At the optB88-vdW//rev-vdW-DF2 level, the reaction SiH(CH3)3* → SiH(CH3)2* + CH3* on Mo(110) (remark: not checked against measurements) shows a ΔE_rxn (species adsorbed separately) of -1.51 eV. According to optB88-vdW//rev-vdW-DF2, *SiF3I → *SiF3 + *I on Mo3Si(110) (Si-terminated) (remark: not checked against measurements) has a ΔE_rxn (species adsorbed separately) of -1.12 eV.